According to DFT-r2SCAN, the (11-20) surface of wurtzite ZnS (space group P63mc) (3.8 Å film) has a surface energy of 0.4 J/m2. At the B3LYP level, cubic ordered Ba<sub>0.5</sub>Sr<sub>0.5</sub>TiO<sub>3</sub> (space group Fm-3m, #225) shows a calculated bandgap energy of 3.6 eV. Experiment gives Ba0.5Sr0.5TiO3 (alloy, Pm-3m) an optical gap of 3.05 eV (film, spin-coated at 5500 rpm on Si, annealed at 850 C, Tauc plot from reflectance). At the DFT-PBEsol level, a (10-10)-oriented surface of hexagonal TaW<sub>2</sub>N<sub>3</sub> (tantalum tungsten nitride) (space group P-62m, #189) (8.6-Å-thick slab) shows a surface energy of 2.2 J/m2. According to PBE+D3(BJ), a nanosheet of 4Hc-tantalum(IV) selenide (4-layer) has a DOS within ~0.2 eV of E<sub>F</sub> of 0.773 states/eV per atom. At the LAK level, niobium incorporated on the tantalum sublattice (site 3 of 3) in trigonal Hf<sub>2</sub>ZrTa<sub>3</sub>N<sub>6</sub> (hafnium zirconium tantalum nitride) (space group P3m1, #156) (Nb doping level: 16.7%) shows a DOS within ~0.4 eV of E<sub>F</sub> of 0.288 states/eV per atom. According to PBE+D3(BJ), orthorhombic ordered Cs<sub>0.5</sub>Rb<sub>0.5</sub>SrCl<sub>3</sub> (space group Amm2, #38) has a m<sub>e</sub>* of 0.42 m₀. According to LDA+U, a (101)-oriented surface of tetragonal CuO (copper monoxide) (space group P4<sub>2</sub>/mmc, #131) (7.6-Å-thick slab) has an electron work function of 5.5 eV. Experimentally, CuO (tenorite, C2/c) has a work function of 5.3 eV. According to LAK, monoclinic ordered Sn<sub>0.25</sub>Si<sub>0.75</sub> (space group C2/m, #12) has a calculated bandgap energy of 0.7 eV. At the PBE+D3(BJ) level, a sheet of In2SeS (space group R3m) (4 layers) shows a m<sub>e</sub>* of 0.17 m₀. According to DFT-PBEsol, monoclinic Cu-Al compound Cu<sub>3</sub>Al<sub>2</sub> (001) (space group C2/m, #12) (5.2-Å-thick slab) has a ⟨d<sub>NN</sub>⟩ of 2.425 Å, a slab thickness d between the centres of the outermost atoms of 3.498 Å and a shortest interatomic distance d<sub>min</sub> of 2.425 Å. At the DFT (LDA) level, C38-type manganese aluminum germanide (remark: doubtful: it includes the strain energy of another functional's geometry) shows an E<sub>form</sub> of -0.2 eV/atom. At the DFT-PBEsol level, trigonal Ti<sub>3</sub>CN<sub>2</sub> (space group P-3m1, #164) shows a DOS within ~0.4 eV of E<sub>F</sub> of 0.373 states/eV per atom. According to DFT-r2SCAN, rhombohedral ordered PbS<sub>0.6</sub>Se<sub>0.4</sub> (space group R-3m, #166) has an average volume per atom of 28 A^3/atom. According to AM05, the (100) surface of NbMo (space group Cmmm) (9.6 Å film) has a DOS within ~0.2 eV of E<sub>F</sub> of 1.244 states/eV per atom. According to r2SCAN+D3(BJ), monoclinic ordered Cd<sub>0.5</sub>Zn<sub>0.5</sub>Cl<sub>2</sub> (space group C2/m, #12) (remark: doubtful: it includes the strain energy of another functional's geometry) has an E<sub>form</sub> of -1.4 eV/atom. At the r2SCAN+rVV10 level, bismuth incorporated on the selenium sublattice (next to 3 Ta) in trigonal TaWSe<sub>2</sub>Te<sub>2</sub> (space group P3m1, #156) ((0001)-oriented, in-plane biaxial strain of +2%, 1 of 8 sites doped) shows a DOS within ~0.4 eV of E<sub>F</sub> of 0.371 states/eV per atom.